{"formula": "rhombohedral InGa3Sb4", "sg": "R3m, No. 160", "case": "neutral indium monovacancy (site 2 of 2), 48-atom host supercell", "xc": "PBEsol", "mean outward shift of the defect site's first shell of neighbours [Å]": -0.519, "largest shift of a host atom [Å]": 0.540}
{"formula": "rhombohedral TaSe2H", "sg": "R3m, No. 160", "xc": "HSE06+D3", "lattice constant a [Å]": 3.398, "lattice constant c [Å]": 20.26, "density [g/cm³]": 8.354, "mean distance to the nearest neighbour [Å]": 2.291, "mean spacing of the layers [Å]": 6.755}